Relaxed structures from a DFT study of an adlayer of Cp on Al-terminated D023-ZrAl3(110)

They can include metastable forms and reference structures, such as a clean host or a free molecule. Learned potentials proposed many of the starting structures, and made any amorphous part.

A slab (Al66C25H25Zr18), relaxed in rev-vdW-DF2 with the first 48 atoms held:
134
Lattice="12.1265 0 0 -0.2084 12.1247 0 0 0 27.5" pbc="T T F"
Al 6.063 0 6
Al 0.993 1.01 6
Al 8.05 2.021 6
Al 2.979 3.031 6
Al 10.036 4.042 6
Al 4.966 5.052 6
Al -0.104 6.062 6
Al 6.952 7.073 6
Al 1.882 8.083 6
Al 8.938 9.094 6
Al 3.869 10.104 6
Al 10.925 11.114 6
Al 3.529 0.505 7.417
Zr 10.662 1.439 7.417
Zr 5.437 2.602 7.417
Al 0.444 3.537 7.417
Al 7.502 4.546 7.417
Zr 2.508 5.481 7.417
Zr 9.41 6.644 7.417
Al 4.416 7.579 7.417
Al 11.474 8.588 7.417
Zr 6.481 9.523 7.417
Zr 1.256 10.685 7.417
Al 8.389 11.62 7.417
Al 6.063 0 8.834
Al 0.993 1.01 8.834
Al 8.05 2.021 8.834
Al 2.979 3.031 8.834
Al 10.036 4.042 8.834
Al 4.966 5.052 8.834
Al -0.104 6.062 8.834
Al 6.952 7.073 8.834
Al 1.882 8.083 8.834
Al 8.938 9.094 8.834
Al 3.869 10.104 8.834
Al 10.925 11.114 8.834
Zr 3.451 0.581 10.25
Al 10.584 1.516 10.25
Al 5.515 2.525 10.25
Zr 0.522 3.46 10.25
Zr 7.423 4.623 10.25
Al 2.43 5.558 10.25
Al 9.488 6.567 10.25
Zr 4.495 7.502 10.25
Zr 11.396 8.665 10.25
Al 6.403 9.599 10.25
Al 1.334 10.608 10.25
Zr 8.467 11.543 10.25
Al 6.069 0.005 11.605
Al 8.045 2.009 11.609
Al 10.05 4.043 11.634
Al 12.016 6.056 11.607
Al 1.882 8.085 11.57
Al 3.866 10.102 11.573
Al 0.994 1.022 11.702
Al 2.971 3.03 11.692
Al 4.97 5.066 11.7
Al 6.944 7.07 11.701
Al 8.942 9.097 11.699
Al 10.912 11.11 11.706
Zr 10.653 1.442 13.031
Zr 5.433 2.608 13.006
Zr 2.492 5.493 13.021
Zr 9.41 6.638 13.023
Zr 6.472 9.537 13.033
Zr 1.251 10.687 13.024
Al 3.438 0.602 13.341
Al 0.493 3.482 13.329
Al 11.384 8.67 13.328
Al 7.428 4.613 13.408
Al 4.503 7.495 13.386
Al 8.469 11.541 13.388
Al 1.88 8.093 14.199
Al 3.859 10.107 14.204
Al 6.027 0.032 14.344
Al 8.016 2.026 14.352
Al 10.016 4.056 14.419
Al 11.991 6.082 14.356
Al 0.927 1.02 14.614
Al 2.995 3.079 14.57
Al 4.924 5.026 14.598
Al 6.986 7.106 14.598
Al 8.919 9.048 14.599
Al 10.942 11.165 14.642
H 0.633 3.983 16.027
H 11.136 8.455 16.148
H 7.06 11.216 16.314
H 9.008 1.074 16.425
H 3.865 1.841 16.361
C 11.903 4.547 16.381
C 6.979 0.132 16.456
C 7.93 1.236 16.465
C 10.515 9.263 16.527
H 1.857 12.097 16.488
C 2.833 2.066 16.639
C 10.585 4.004 16.6
C 1.797 1.021 16.663
H 10.41 2.93 16.687
C 5.413 5.558 16.714
C 6.489 6.558 16.733
C 10.985 10.598 16.818
C 11.934 5.862 16.892
H 7.529 6.302 16.949
H -0.076 10.825 16.889
H 5.587 4.508 16.959
H 3.207 5.829 17.006
C 4.204 6.267 16.98
H 0.696 6.492 16.965
C 5.877 7.811 17.012
C 5.815 0.576 17.122
C 7.295 2.31 17.149
C 4.488 7.632 17.117
H 8.658 8.197 17.128
H 6.396 8.766 17.089
C 9.215 9.13 17.074
H 7.74 3.285 17.332
C 9.865 5.004 17.342
H 3.754 8.424 17.259
H 4.713 12.1 17.297
C 6.005 1.917 17.521
C 10.669 6.121 17.501
C 2.474 3.023 17.614
C 9.97 11.212 17.628
C 0.864 1.416 17.667
H 8.858 4.895 17.738
C 8.905 10.335 17.768
H 3.036 3.924 17.854
H 12.106 0.856 17.957
H 5.274 2.53 18.044
H 10.399 7.036 18.018
H 10.22 0.086 18.057
C 1.26 2.639 18.213
H 7.985 10.535 18.311
H 0.709 3.214 18.956

A slab (Al66C25H25Zr18), relaxed in rev-vdW-DF2 with the first 48 atoms held:
134
Lattice="12.1265 0 0 -0.2084 12.1247 0 0 0 27.5" pbc="T T F"
Al 6.063 0 6
Al 0.993 1.01 6
Al 8.05 2.021 6
Al 2.979 3.031 6
Al 10.036 4.042 6
Al 4.966 5.052 6
Al -0.104 6.062 6
Al 6.952 7.073 6
Al 1.882 8.083 6
Al 8.938 9.094 6
Al 3.869 10.104 6
Al 10.925 11.114 6
Al 3.529 0.505 7.417
Zr 10.662 1.439 7.417
Zr 5.437 2.602 7.417
Al 0.444 3.537 7.417
Al 7.502 4.546 7.417
Zr 2.508 5.481 7.417
Zr 9.41 6.644 7.417
Al 4.416 7.579 7.417
Al 11.474 8.588 7.417
Zr 6.481 9.523 7.417
Zr 1.256 10.685 7.417
Al 8.389 11.62 7.417
Al 6.063 0 8.834
Al 0.993 1.01 8.834
Al 8.05 2.021 8.834
Al 2.979 3.031 8.834
Al 10.036 4.042 8.834
Al 4.966 5.052 8.834
Al -0.104 6.062 8.834
Al 6.952 7.073 8.834
Al 1.882 8.083 8.834
Al 8.938 9.094 8.834
Al 3.869 10.104 8.834
Al 10.925 11.114 8.834
Zr 3.451 0.581 10.25
Al 10.584 1.516 10.25
Al 5.515 2.525 10.25
Zr 0.522 3.46 10.25
Zr 7.423 4.623 10.25
Al 2.43 5.558 10.25
Al 9.488 6.567 10.25
Zr 4.495 7.502 10.25
Zr 11.396 8.665 10.25
Al 6.403 9.599 10.25
Al 1.334 10.608 10.25
Zr 8.467 11.543 10.25
Al 6.069 0.005 11.605
Al 8.046 2.009 11.609
Al 10.05 4.044 11.636
Al 12.016 6.056 11.602
Al 1.882 8.086 11.571
Al 3.867 10.101 11.573
Al 0.995 1.022 11.703
Al 2.972 3.029 11.692
Al 4.971 5.066 11.701
Al 6.945 7.071 11.7
Al 8.943 9.099 11.699
Al 10.913 11.111 11.706
Zr 10.654 1.444 13.033
Zr 5.434 2.609 13.006
Zr 2.494 5.493 13.021
Zr 9.411 6.641 13.02
Zr 6.474 9.537 13.033
Zr 1.253 10.688 13.024
Al 3.439 0.602 13.342
Al 0.495 3.481 13.328
Al 11.384 8.672 13.328
Al 7.431 4.614 13.406
Al 4.504 7.495 13.387
Al 8.47 11.542 13.391
Al 1.882 8.093 14.2
Al 3.861 10.108 14.204
Al 6.03 0.033 14.344
Al 11.994 6.084 14.342
Al 8.018 2.029 14.354
Al 10.017 4.064 14.425
Al 0.928 1.02 14.615
Al 2.998 3.079 14.57
Al 4.927 5.027 14.599
Al 6.989 7.105 14.595
Al 8.919 9.05 14.603
Al 10.947 11.161 14.643
H 0.683 4.108 16.03
H 11.192 8.478 16.138
H 7.067 11.221 16.314
H 9.011 1.086 16.431
H 3.858 1.828 16.368
C 11.931 4.637 16.383
C 6.984 0.136 16.457
C 7.932 1.242 16.468
C 10.557 9.273 16.522
H 1.831 12.104 16.51
C 2.827 2.066 16.639
C 10.628 4.038 16.586
C 1.779 1.033 16.664
H 10.504 2.956 16.669
C 5.415 5.559 16.713
C 6.507 6.54 16.733
C 10.999 10.608 16.836
C 11.918 5.927 16.949
H 7.545 6.268 16.938
H -0.069 10.864 16.909
H 5.573 4.507 16.963
H 3.214 5.867 17.012
C 4.218 6.288 16.984
H 0.649 6.598 17.017
C 5.918 7.803 17.013
C 9.244 9.115 17.035
C 5.816 0.577 17.117
C 7.289 2.316 17.145
C 4.525 7.647 17.121
H 8.712 8.169 17.085
H 6.452 8.748 17.091
H 7.729 3.294 17.325
H 3.805 8.452 17.265
H 4.715 12.098 17.29
C 9.879 4.989 17.363
C 5.999 1.92 17.514
C 2.47 3.038 17.598
C 10.647 6.126 17.561
C 9.96 11.201 17.632
C 0.84 1.453 17.655
C 8.906 10.307 17.74
H 3.041 3.936 17.831
H 8.878 4.835 17.759
H 12.07 0.909 17.94
H 5.265 2.532 18.033
H 10.19 0.07 18.074
H 10.347 7.016 18.107
C 1.245 2.677 18.189
H 7.974 10.487 18.271
H 0.693 3.268 18.918

A slab (Al66C25H25Zr18), relaxed in rev-vdW-DF2 with the first 48 atoms held:
134
Lattice="12.1265 0 0 -0.2084 12.1247 0 0 0 27.5" pbc="T T F"
Al 6.063 0 6
Al 0.993 1.01 6
Al 8.05 2.021 6
Al 2.979 3.031 6
Al 10.036 4.042 6
Al 4.966 5.052 6
Al -0.104 6.062 6
Al 6.952 7.073 6
Al 1.882 8.083 6
Al 8.938 9.094 6
Al 3.869 10.104 6
Al 10.925 11.114 6
Al 3.529 0.505 7.417
Zr 10.662 1.439 7.417
Zr 5.437 2.602 7.417
Al 0.444 3.537 7.417
Al 7.502 4.546 7.417
Zr 2.508 5.481 7.417
Zr 9.41 6.644 7.417
Al 4.416 7.579 7.417
Al 11.474 8.588 7.417
Zr 6.481 9.523 7.417
Zr 1.256 10.685 7.417
Al 8.389 11.62 7.417
Al 6.063 0 8.834
Al 0.993 1.01 8.834
Al 8.05 2.021 8.834
Al 2.979 3.031 8.834
Al 10.036 4.042 8.834
Al 4.966 5.052 8.834
Al -0.104 6.062 8.834
Al 6.952 7.073 8.834
Al 1.882 8.083 8.834
Al 8.938 9.094 8.834
Al 3.869 10.104 8.834
Al 10.925 11.114 8.834
Zr 3.451 0.581 10.25
Al 10.584 1.516 10.25
Al 5.515 2.525 10.25
Zr 0.522 3.46 10.25
Zr 7.423 4.623 10.25
Al 2.43 5.558 10.25
Al 9.488 6.567 10.25
Zr 4.495 7.502 10.25
Zr 11.396 8.665 10.25
Al 6.403 9.599 10.25
Al 1.334 10.608 10.25
Zr 8.467 11.543 10.25
Al 6.07 0.002 11.576
Al 8.053 2.031 11.566
Al 10.046 4.048 11.6
Al -0.103 6.051 11.592
Al 1.875 8.082 11.614
Al 3.866 10.1 11.593
Al 1.001 1.019 11.695
Al 2.975 3.022 11.696
Al 4.99 5.066 11.709
Al 6.959 7.064 11.699
Al 8.957 9.089 11.699
Al 10.922 11.097 11.694
Zr 10.655 1.429 13.012
Zr 5.445 2.596 13.044
Zr 2.522 5.481 13.014
Zr 6.475 9.539 13.003
Zr 1.258 10.692 13
Zr 9.423 6.641 13.107
Al 0.489 3.487 13.34
Al 4.471 7.528 13.317
Al 3.434 0.584 13.429
Al 7.419 4.629 13.408
Al 11.442 8.651 13.363
Al 8.486 11.528 13.377
Al 8.035 1.965 14.189
Al 5.851 12.115 14.209
Al 10.017 3.914 14.299
Al 0.004 6.058 14.288
Al 3.907 10.099 14.316
Al 1.942 8.05 14.363
Al 0.948 0.986 14.585
Al 2.996 3.068 14.571
Al 4.946 5.026 14.615
Al 6.928 7.151 14.552
Al 8.891 9.125 14.572
Al 10.973 11.137 14.59
H 9.487 6.62 15.563
C 10.198 5.887 15.99
H 2.712 10.885 16.17
H 0.912 9.019 16.294
H 8.798 4.216 16.436
C 9.828 4.574 16.439
H 5.628 7.965 16.456
C 1.967 8.793 16.488
C 2.968 9.864 16.468
C 2.328 2.838 16.648
C 11.47 6.201 16.559
C 6.045 6.969 16.618
H 11.907 7.198 16.584
C 1.195 1.91 16.687
H 0.159 2.243 16.664
H 2.186 3.918 16.735
C 5.186 5.776 16.695
H 4.097 5.892 16.727
C 9.535 9.499 16.724
C 10.56 10.546 16.737
H 9.771 8.455 16.943
C 8.296 10.142 17.015
H 11.603 10.337 16.982
C 9.892 11.768 17.036
H 10.579 0.618 17.119
H 7.327 9.649 17.079
C 3.441 2.127 17.194
C 8.516 11.522 17.156
H 7.953 0.152 17.303
C 1.668 0.702 17.253
H 4.457 2.501 17.262
C 10.852 4.133 17.33
C 11.844 5.105 17.395
C 7.197 6.701 17.395
C 3.949 9.534 17.425
H 0.858 11.94 17.445
C 3.046 0.834 17.53
C 5.879 4.854 17.538
C 2.391 7.871 17.492
H 8.026 7.386 17.56
H 4.842 10.122 17.64
H 5.519 3.874 17.836
H 1.864 6.962 17.776
H 3.691 0.056 17.927
H 10.836 3.198 17.888
C 7.1 5.402 17.929
H 0.621 5.047 18
C 3.599 8.311 18.036
H 7.853 4.914 18.544
H 4.194 7.78 18.777

A slab (Al66C25H25Zr18), relaxed in rev-vdW-DF2 with the first 48 atoms held:
134
Lattice="12.1265 0 0 -0.2084 12.1247 0 0 0 27.5" pbc="T T F"
Al 6.063 0 6
Al 0.993 1.01 6
Al 8.05 2.021 6
Al 2.979 3.031 6
Al 10.036 4.042 6
Al 4.966 5.052 6
Al -0.104 6.062 6
Al 6.952 7.073 6
Al 1.882 8.083 6
Al 8.938 9.094 6
Al 3.869 10.104 6
Al 10.925 11.114 6
Al 3.529 0.505 7.417
Zr 10.662 1.439 7.417
Zr 5.437 2.602 7.417
Al 0.444 3.537 7.417
Al 7.502 4.546 7.417
Zr 2.508 5.481 7.417
Zr 9.41 6.644 7.417
Al 4.416 7.579 7.417
Al 11.474 8.588 7.417
Zr 6.481 9.523 7.417
Zr 1.256 10.685 7.417
Al 8.389 11.62 7.417
Al 6.063 0 8.834
Al 0.993 1.01 8.834
Al 8.05 2.021 8.834
Al 2.979 3.031 8.834
Al 10.036 4.042 8.834
Al 4.966 5.052 8.834
Al -0.104 6.062 8.834
Al 6.952 7.073 8.834
Al 1.882 8.083 8.834
Al 8.938 9.094 8.834
Al 3.869 10.104 8.834
Al 10.925 11.114 8.834
Zr 3.451 0.581 10.25
Al 10.584 1.516 10.25
Al 5.515 2.525 10.25
Zr 0.522 3.46 10.25
Zr 7.423 4.623 10.25
Al 2.43 5.558 10.25
Al 9.488 6.567 10.25
Zr 4.495 7.502 10.25
Zr 11.396 8.665 10.25
Al 6.403 9.599 10.25
Al 1.334 10.608 10.25
Zr 8.467 11.543 10.25
Al 8.049 2.015 11.575
Al 10.041 4.045 11.6
Al -0.102 6.069 11.605
Al 1.892 8.084 11.595
Al 3.863 10.094 11.6
Al 5.846 12.121 11.567
Al 1.005 1.008 11.703
Al 2.969 3.013 11.701
Al 4.982 5.059 11.703
Al 6.948 7.068 11.693
Al 8.957 9.099 11.695
Al 10.932 11.099 11.698
Zr 10.648 1.445 13.004
Zr 5.444 2.593 13.042
Zr 2.514 5.473 13.012
Zr 9.406 6.645 13
Zr 6.491 9.531 13.015
Zr 1.26 10.676 13.104
Al 0.488 3.491 13.3
Al 3.442 0.589 13.416
Al 7.429 4.634 13.418
Al 4.48 7.524 13.362
Al 11.412 8.624 13.364
Al 8.484 11.526 13.38
Al 6.114 0.014 14.191
Al 8.059 2.022 14.208
Al 10.045 3.999 14.332
Al -0.069 6.01 14.341
Al 1.894 7.978 14.292
Al 3.989 10.124 14.302
Al 0.919 1.041 14.562
Al 2.991 3.068 14.577
Al 4.949 5.011 14.603
Al 6.987 7.116 14.581
Al 8.917 9.055 14.591
Al 10.902 11.163 14.576
H 1.272 10.603 15.58
C 2.015 9.906 16.012
H 9.188 5.15 16.164
H 11.014 6.982 16.263
C 10.22 4.897 16.43
C 11.252 5.938 16.494
H 5.466 7.775 16.539
C 3.321 10.293 16.461
H 3.666 11.327 16.465
C 1.078 1.853 16.634
H 0.019 2.113 16.571
C 2.11 2.9 16.619
H 1.839 3.957 16.552
H 0.741 8.159 16.576
C 1.73 8.614 16.552
C 5.222 5.539 16.695
C 5.952 6.812 16.682
C 9.518 9.497 16.735
C 10.568 10.52 16.733
H 4.136 5.53 16.849
H 9.726 8.453 16.978
C 8.297 10.169 17.034
H 11.613 10.285 16.95
C 9.93 11.757 17.03
H 10.639 0.595 17.114
H 7.317 9.697 17.103
C 8.547 11.543 17.164
H 8.003 0.191 17.314
C 6.094 4.601 17.348
C 7.198 6.591 17.298
C 3.789 9.259 17.326
C 1.591 0.789 17.424
C 3.19 2.409 17.399
C 10.561 3.924 17.401
C 2.839 8.244 17.372
H 5.897 3.542 17.5
C 0.034 5.545 17.513
H 7.967 7.343 17.467
H 4.107 2.951 17.603
H 9.994 3.014 17.599
C 7.279 5.232 17.692
H 0.862 11.985 17.652
H 0.915 6.103 17.825
C 2.887 1.118 17.853
H 2.925 7.321 17.943
H 4.729 9.28 17.873
C 11.749 4.313 18.044
H 8.133 4.765 18.175
H 3.543 0.478 18.441
H 0.159 3.735 18.795

A slab (Al66C30H30Zr18), relaxed in rev-vdW-DF2 with the first 48 atoms held:
144
Lattice="12.1265 0 0 -0.2084 12.1247 0 0 0 27.5" pbc="T T F"
Al 6.063 0 6
Al 0.993 1.01 6
Al 8.05 2.021 6
Al 2.979 3.031 6
Al 10.036 4.042 6
Al 4.966 5.052 6
Al -0.104 6.062 6
Al 6.952 7.073 6
Al 1.882 8.083 6
Al 8.938 9.094 6
Al 3.869 10.104 6
Al 10.925 11.114 6
Al 3.529 0.505 7.417
Zr 10.662 1.439 7.417
Zr 5.437 2.602 7.417
Al 0.444 3.537 7.417
Al 7.502 4.546 7.417
Zr 2.508 5.481 7.417
Zr 9.41 6.644 7.417
Al 4.416 7.579 7.417
Al 11.474 8.588 7.417
Zr 6.481 9.523 7.417
Zr 1.256 10.685 7.417
Al 8.389 11.62 7.417
Al 6.063 0 8.834
Al 0.993 1.01 8.834
Al 8.05 2.021 8.834
Al 2.979 3.031 8.834
Al 10.036 4.042 8.834
Al 4.966 5.052 8.834
Al -0.104 6.062 8.834
Al 6.952 7.073 8.834
Al 1.882 8.083 8.834
Al 8.938 9.094 8.834
Al 3.869 10.104 8.834
Al 10.925 11.114 8.834
Zr 3.451 0.581 10.25
Al 10.584 1.516 10.25
Al 5.515 2.525 10.25
Zr 0.522 3.46 10.25
Zr 7.423 4.623 10.25
Al 2.43 5.558 10.25
Al 9.488 6.567 10.25
Zr 4.495 7.502 10.25
Zr 11.396 8.665 10.25
Al 6.403 9.599 10.25
Al 1.334 10.608 10.25
Zr 8.467 11.543 10.25
Al 6.075 0.003 11.626
Al 8.044 2.008 11.593
Al 10.049 4.046 11.623
Al 12.018 6.049 11.591
Al 1.894 8.088 11.626
Al 3.863 10.093 11.588
Al 0.993 1.02 11.695
Al 2.967 3.031 11.701
Al 4.965 5.061 11.696
Al 6.938 7.071 11.703
Al 8.938 9.103 11.696
Al 10.911 11.115 11.7
Zr 10.65 1.453 13.024
Zr 5.43 2.603 13.006
Zr 2.498 5.495 13.029
Zr 9.4 6.65 13.005
Zr 6.469 9.533 13.026
Zr 1.243 10.691 13.003
Al 0.508 3.474 13.335
Al 7.425 4.63 13.346
Al 8.445 11.562 13.325
Al 3.446 0.589 13.353
Al 4.48 7.513 13.354
Al 11.388 8.679 13.365
Al 7.997 2.031 14.322
Al 11.973 6.077 14.311
Al 3.814 10.112 14.305
Al 6.015 0.016 14.403
Al 9.995 4.063 14.392
Al 1.835 8.108 14.404
Al 0.966 0.994 14.583
Al 3 3.108 14.612
Al 4.947 5.026 14.58
Al 6.971 7.147 14.623
Al 8.906 9.082 14.593
Al 10.933 11.198 14.617
H 8.766 0.032 15.991
H 0.721 4.394 16.089
H 4.651 8.492 16.141
H 6.738 4.303 16.241
H 2.606 0.242 16.298
C 7.877 0.541 16.348
H 10.518 8.317 16.328
C 11.881 4.789 16.387
C 3.683 8.898 16.419
H 10.71 2.905 16.511
C 10.669 3.997 16.497
C 2.466 8.107 16.529
C 2.124 1.177 16.588
C 6.207 5.198 16.565
H 2.501 7.015 16.57
C 10.028 9.247 16.621
H 6.284 10.954 16.605
C 6.385 12.04 16.552
C 2.858 2.439 16.719
H 3.954 2.438 16.666
C 6.85 6.501 16.732
H 7.943 6.571 16.726
C 10.75 10.522 16.735
H 11.845 10.535 16.669
C 7.836 1.831 16.907
H 8.688 2.498 16.999
C 11.66 6.011 17.041
C 3.458 10.129 17.056
H 0.278 6.789 17.17
H 4.193 10.918 17.174
C 5.817 0.85 17.323
C 9.755 4.783 17.279
C 1.551 8.908 17.294
C 0.996 1.266 17.437
C 5.032 5.207 17.35
C 6.557 2.008 17.512
H 4.351 4.371 17.463
C 8.925 9.319 17.505
H 0.257 0.484 17.573
H 8.755 4.483 17.585
C 10.344 6.007 17.575
H 0.548 8.623 17.603
C 2.14 10.132 17.581
H 4.812 0.684 17.704
C 2.135 3.22 17.671
C 6.032 7.228 17.653
H 8.199 8.529 17.665
C 10.041 11.289 17.707
H 10.488 0.177 18.027
H 6.226 2.895 18.046
H 2.391 4.225 18.004
C 4.926 6.455 18
H 6.211 8.242 18.006
C 0.999 2.519 18.078
H 9.886 6.818 18.135
C 8.928 10.569 18.148
H 1.679 10.95 18.13
H 4.105 6.773 18.64
H 0.23 2.895 18.75
H 8.173 10.933 18.842

A slab (Al66C30H30Zr18), relaxed in rev-vdW-DF2 with the first 48 atoms held:
144
Lattice="12.1265 0 0 -0.2084 12.1247 0 0 0 27.5" pbc="T T F"
Al 6.063 0 6
Al 0.993 1.01 6
Al 8.05 2.021 6
Al 2.979 3.031 6
Al 10.036 4.042 6
Al 4.966 5.052 6
Al -0.104 6.062 6
Al 6.952 7.073 6
Al 1.882 8.083 6
Al 8.938 9.094 6
Al 3.869 10.104 6
Al 10.925 11.114 6
Al 3.529 0.505 7.417
Zr 10.662 1.439 7.417
Zr 5.437 2.602 7.417
Al 0.444 3.537 7.417
Al 7.502 4.546 7.417
Zr 2.508 5.481 7.417
Zr 9.41 6.644 7.417
Al 4.416 7.579 7.417
Al 11.474 8.588 7.417
Zr 6.481 9.523 7.417
Zr 1.256 10.685 7.417
Al 8.389 11.62 7.417
Al 6.063 0 8.834
Al 0.993 1.01 8.834
Al 8.05 2.021 8.834
Al 2.979 3.031 8.834
Al 10.036 4.042 8.834
Al 4.966 5.052 8.834
Al -0.104 6.062 8.834
Al 6.952 7.073 8.834
Al 1.882 8.083 8.834
Al 8.938 9.094 8.834
Al 3.869 10.104 8.834
Al 10.925 11.114 8.834
Zr 3.451 0.581 10.25
Al 10.584 1.516 10.25
Al 5.515 2.525 10.25
Zr 0.522 3.46 10.25
Zr 7.423 4.623 10.25
Al 2.43 5.558 10.25
Al 9.488 6.567 10.25
Zr 4.495 7.502 10.25
Zr 11.396 8.665 10.25
Al 6.403 9.599 10.25
Al 1.334 10.608 10.25
Zr 8.467 11.543 10.25
Al 6.075 0.005 11.589
Al 8.045 2.008 11.626
Al 10.048 4.047 11.591
Al 12.019 6.049 11.625
Al 1.894 8.088 11.589
Al 3.865 10.091 11.627
Al 0.993 1.024 11.701
Al 2.97 3.031 11.696
Al 4.966 5.066 11.701
Al 6.943 7.073 11.696
Al 8.939 9.107 11.702
Al 10.916 11.114 11.695
Zr 10.649 1.45 13.027
Zr 5.432 2.613 13.004
Zr 2.496 5.492 13.025
Zr 9.405 6.653 13.005
Zr 6.469 9.534 13.027
Zr 1.253 10.694 13.004
Al 0.507 3.476 13.334
Al 4.48 7.52 13.336
Al 11.389 8.665 13.349
Al 8.455 11.558 13.345
Al 3.442 0.586 13.356
Al 7.412 4.627 13.358
Al 6.053 0.053 14.307
Al 10.023 4.093 14.312
Al 1.873 8.136 14.31
Al 8.026 2.067 14.4
Al 12.002 6.106 14.399
Al 3.848 10.151 14.404
Al 0.915 0.991 14.615
Al 2.995 3.058 14.586
Al 4.886 5.037 14.62
Al 6.969 7.099 14.588
Al 8.864 9.073 14.62
Al 10.947 11.136 14.582
H 3.708 7.357 16.05
H 11.815 3.282 16.062
H 7.551 11.365 16.101
H 3.78 1.426 16.302
H 7.747 5.44 16.298
H 11.717 9.417 16.265
C 7.327 0.191 16.398
C 11.367 4.217 16.379
C 3.236 8.278 16.377
C 8.073 1.431 16.519
C -0.043 5.47 16.519
C 3.923 9.544 16.534
H 9.165 1.431 16.556
C 2.843 1.901 16.595
H 1.049 5.493 16.553
C 6.819 5.928 16.599
H 5.014 9.594 16.581
C 10.798 9.915 16.575
H 1.594 0.062 16.671
C 1.585 1.157 16.725
H 5.536 4.113 16.692
C 5.547 5.209 16.733
H 9.495 8.121 16.704
C 9.521 9.216 16.729
C 6.087 0.366 17.033
C 10.114 4.359 16.999
C 1.973 8.386 16.983
H 9.382 3.567 17.111
H 1.257 7.578 17.085
H 5.124 11.721 17.149
C 7.242 2.312 17.293
C 11.228 6.326 17.296
C 3.041 10.373 17.311
C 6.746 7.058 17.448
C 10.74 11.071 17.387
C 2.748 3.023 17.451
H 11.544 11.789 17.506
C 6.038 1.679 17.571
H 7.498 3.321 17.61
H 3.526 3.766 17.593
C 10.035 5.666 17.554
H 11.464 7.335 17.627
H 7.538 7.785 17.588
C 1.861 9.684 17.552
C 0.803 1.871 17.682
C 4.778 5.945 17.687
C 8.761 9.985 17.665
H 3.25 11.383 17.658
H 11.925 1.61 18.014
H 3.769 5.707 18.02
H 7.753 9.762 18.009
C 9.49 11.115 18.035
H 5.204 2.107 18.123
C 1.498 3.008 18.095
H 9.188 6.07 18.104
C 5.496 7.07 18.093
H 1 10.064 18.098
H 9.136 11.911 18.689
H 1.118 3.771 18.773
H 5.132 7.844 18.767

A slab (Al66C30H30Zr18), relaxed in rev-vdW-DF2 with the first 48 atoms held:
144
Lattice="12.1265 0 0 -0.2084 12.1247 0 0 0 27.5" pbc="T T F"
Al 6.063 0 6
Al 0.993 1.01 6
Al 8.05 2.021 6
Al 2.979 3.031 6
Al 10.036 4.042 6
Al 4.966 5.052 6
Al -0.104 6.062 6
Al 6.952 7.073 6
Al 1.882 8.083 6
Al 8.938 9.094 6
Al 3.869 10.104 6
Al 10.925 11.114 6
Al 3.529 0.505 7.417
Zr 10.662 1.439 7.417
Zr 5.437 2.602 7.417
Al 0.444 3.537 7.417
Al 7.502 4.546 7.417
Zr 2.508 5.481 7.417
Zr 9.41 6.644 7.417
Al 4.416 7.579 7.417
Al 11.474 8.588 7.417
Zr 6.481 9.523 7.417
Zr 1.256 10.685 7.417
Al 8.389 11.62 7.417
Al 6.063 0 8.834
Al 0.993 1.01 8.834
Al 8.05 2.021 8.834
Al 2.979 3.031 8.834
Al 10.036 4.042 8.834
Al 4.966 5.052 8.834
Al -0.104 6.062 8.834
Al 6.952 7.073 8.834
Al 1.882 8.083 8.834
Al 8.938 9.094 8.834
Al 3.869 10.104 8.834
Al 10.925 11.114 8.834
Zr 3.451 0.581 10.25
Al 10.584 1.516 10.25
Al 5.515 2.525 10.25
Zr 0.522 3.46 10.25
Zr 7.423 4.623 10.25
Al 2.43 5.558 10.25
Al 9.488 6.567 10.25
Zr 4.495 7.502 10.25
Zr 11.396 8.665 10.25
Al 6.403 9.599 10.25
Al 1.334 10.608 10.25
Zr 8.467 11.543 10.25
Al 6.075 0.004 11.627
Al 8.044 2.008 11.589
Al 10.049 4.045 11.626
Al 12.017 6.05 11.591
Al 1.894 8.088 11.625
Al 3.863 10.092 11.589
Al 0.993 1.02 11.696
Al 2.966 3.031 11.7
Al 4.966 5.061 11.695
Al 6.939 7.072 11.702
Al 8.938 9.102 11.696
Al 10.911 11.114 11.701
Zr 10.65 1.451 13.026
Zr 5.427 2.605 13.004
Zr 2.497 5.494 13.027
Zr 9.401 6.647 13.006
Zr 6.47 9.535 13.028
Zr 1.245 10.691 13.004
Al 0.505 3.475 13.333
Al 7.422 4.63 13.35
Al 4.48 7.514 13.345
Al 8.449 11.558 13.338
Al 3.446 0.591 13.356
Al 11.393 8.675 13.356
Al 7.996 2.03 14.309
Al 11.971 6.074 14.312
Al 3.817 10.114 14.307
Al 6.015 0.021 14.405
Al 9.991 4.06 14.401
Al 1.838 8.105 14.4
Al 0.966 0.995 14.588
Al 2.996 3.109 14.614
Al 4.944 5.03 14.582
Al 6.971 7.147 14.62
Al 8.913 9.075 14.586
Al 10.939 11.193 14.619
H 0.676 4.255 16.046
H 8.809 0.235 16.061
H 4.667 8.451 16.111
H 2.607 0.236 16.305
H 6.667 4.291 16.268
H 10.595 8.328 16.292
C 7.876 0.685 16.382
C 11.869 4.702 16.372
C 3.702 8.856 16.402
C 10.62 3.984 16.523
H 2.517 6.98 16.548
C 2.484 8.072 16.516
C 6.417 12.092 16.535
C 2.116 1.165 16.598
H 10.598 2.893 16.565
C 6.155 5.203 16.576
C 10.088 9.245 16.594
H 6.392 11.001 16.582
C 2.838 2.436 16.726
H 3.933 2.448 16.67
C 6.838 6.49 16.73
H 7.933 6.532 16.705
C 10.782 10.53 16.731
H 11.878 10.561 16.692
C 7.736 1.943 16.993
C 11.729 5.96 16.98
C 3.489 10.086 17.046
H 8.525 2.68 17.096
H 0.396 6.691 17.086
H 4.233 10.865 17.166
C 5.774 0.829 17.311
C 9.766 4.843 17.299
C 1.577 8.872 17.293
C 5 5.245 17.39
C 8.953 9.296 17.437
C 0.995 1.239 17.459
H 4.293 4.432 17.509
C 10.425 6.04 17.545
H 0.268 0.448 17.604
C 6.434 2.024 17.558
H 8.76 4.607 17.638
H 8.241 8.49 17.574
H 0.575 8.586 17.604
C 2.174 10.093 17.581
H 4.769 0.596 17.656
C 2.113 3.206 17.685
C 6.059 7.238 17.667
C 10.028 11.285 17.681
H 10.454 0.174 18.014
H 2.355 4.215 18.015
C 4.94 6.494 18.039
H 6.271 8.249 18.013
C 0.99 2.489 18.102
H 6.033 2.874 18.106
H 10.023 6.889 18.092
C 8.914 10.547 18.081
H 1.721 10.911 18.136
H 4.141 6.836 18.694
H 0.221 2.855 18.782
H 8.129 10.896 18.751
